Computed values

When the orthorhombic PbBr2 (001)/orthorhombic Bi2O2S (021) heterointerface is calculated with r²SCAN+rVV10 with HSE06 band edges, the valence band lineup (film measured from the substrate) is -0.78 eV.
In the lab, Mg on Al2O3 (amorphous) shows a Schottky barrier for electrons of 2.6 eV (ALD film on (100) Si, not crystallized, internal photoemission). When a Mg (0001) coating on corundum-type Al2O3 (0001) is calculated with r²SCAN+rVV10 with HSE06 band edges, the n-SBH is 3.85 eV.
We ran r²SCAN with HSE06 band edges on Pt3Si on 6H-SiC (0001) (remark: this method failed its lab check) and found that its n-SBH is 1.57 eV and its p-SBH is 1.34 eV.
When the β-Al1.5In0.5O3/β-Al0.25In0.25Ga1.5O3 interface (substrate: β-Al0.25In0.25Ga1.5O3(010)) is calculated with a dielectric-dependent hybrid + spin-orbit coupling (remark: this method failed a lab check: barrier for holes), the valence band lineup (first layer measured from the second layer) is -0.247 eV.
When an Ir (001) coating on AlN (10−10) is calculated with r²SCAN+rVV10 (remark: this method failed its lab check), the ideal work of separation is 3.22 J/m², the adhesion work (no more than twice the surface energy of the metal) is 3.22 J/m² and the contact angle is 95 °.
We ran r2SCAN on TiCu2Al on N-terminated diamond(111) and found that its interfacial energy per unit area (γ_int) is 2.16 J/m².
When NbAu2 on AlN(000-1) is calculated with r²SCAN with HSE06 band edges (remark: this method failed its lab check), the n-SBH is 2.57 eV and the p-SBH is 3.04 eV.
When an In (101) contact to SnSe2 monolayer is calculated with r²SCAN+rVV10 with HSE06 band edges (remark: this method failed a lab check: a barrier's change between two contacts, against spectra), the n-SBH is 0.042 eV and the p-SBH is 1.393 eV.
When the tetragonal LuVO4 (110)/orthorhombic PtO2 (110) heterointerface is calculated with r²SCAN+rVV10 with HSE06 band edges, the valence band lineup (film measured from the substrate) is -0.99 eV and the conduction band lineup (film measured from the substrate) is 1.32 eV.
When ScSi on Si(001), with segregated B is calculated with r²SCAN with HSE06 band edges (remark: this method failed its lab check), the n-SBH is 0.43 eV and the p-SBH is 0.69 eV.
We ran r²SCAN+rVV10 on a cubic FeSi (110)/cubic CdSe (110) stack and found that its ideal work of separation is 1.46 J/m², its smallest cross-interface atomic separation is 2.44 Å and its interfacial dipole shift is 0.93 eV.
When Ta(110) on TiO2(101) (rutile structure) is calculated with r²SCAN+rVV10 (remark: this method failed a lab check: a work of adhesion's change between two substrates), the ideal work of separation is 2.94 J/m², the adhesion work (no more than twice the surface energy of the metal) is 2.94 J/m² and the contact angle is 88 °.
When crystalline Zr3TiC4 on amorphous HfSiO4 with 4.5 O/nm² between them is calculated with r2SCAN (remark: a learned potential made the glass), the work function Φ of the detached electrode is 4.339 eV.
We ran HSE06 + spin-orbit coupling on the Mg0.375Zn0.625O/ZnO interface (substrate: Mg0.375Zn0.625O(0001)) and found that its conduction band lineup (second layer measured from the first layer) is -0.536 eV, its calculated band gap of the first layer is 3.341 eV and its calculated band gap of the second layer is 2.472 eV.
When largely disordered Mg on amorphous Al2O3 with 7 O/nm² between them is calculated with r2SCAN (remark: a learned potential made the glass), the work function Φ of the detached electrode is 3.591 eV.
We ran r²SCAN+rVV10 with HSE06 band edges on the hexagonal NaO (0001)/orthorhombic InGaN2 (100) [wurtzite (11-20)] heterointerface and found that its valence band lineup (film measured from the substrate) is -1.29 eV and its conduction band lineup (film measured from the substrate) is 1.09 eV.
When cubic pyrochlore Ca2Ta2O7 (110) with a hexagonal WN (0001) overlayer is calculated with r²SCAN+rVV10 with HSE06 band edges (remark: this method failed a lab check: a barrier's change between two metals on one substrate), the n-SBH is 1.56 eV and the p-SBH is 2.15 eV.
When a Pb (111) coating on BaF2 (111) is calculated with r²SCAN+rVV10 (remark: this method failed a lab check: a work of adhesion's change between two substrates), the ideal work of separation is 0.28 J/m², the adhesion work (no more than twice the surface energy of the metal) is 0.28 J/m² and the contact angle is 113 °.
We ran r²SCAN with HSE06 band edges on La2Sb on Si (001) (remark: this method failed its lab check) and found that its n-SBH is 0.20 eV and its p-SBH is 0.92 eV.
We ran r²SCAN with hybrid band edges on the Ta0.8Zr0.2O2.4/GaN insulator-semiconductor interface (remark: a learned potential made the glass) and found that its valence-edge offset (hole barrier) is 1.094 eV.
When VPt2 on 3C-SiC (001) is calculated with r2SCAN, the interfacial energy per unit area (γ_int) is 1.40 J/m².
We ran r²SCAN+rVV10 with HSE06 band edges on I-4 Cu2ZnSnS4(001) on R-3 BaSnF6(10-10) and found that its valence band lineup (film measured from the substrate) is 6.29 eV and its conduction band lineup (film measured from the substrate) is -0.14 eV.
When a hexagonal Co (0001)/rhombohedral LiCoO2 (0001) stack is calculated with r²SCAN+rVV10, the smallest cross-interface atomic separation is 2.60 Å and the interfacial dipole shift is 2.88 eV.
When a tetragonal AlGaAs2 (100) [zincblende (110)]/tetragonal Ga2AsP (100) [zincblende (110)] stack is calculated with r²SCAN+rVV10, the work of separation W_sep is 2.07 J/m², the min. cross-interface atomic distance is 2.37 Å and the potential step due to the interface dipole is -0.11 eV.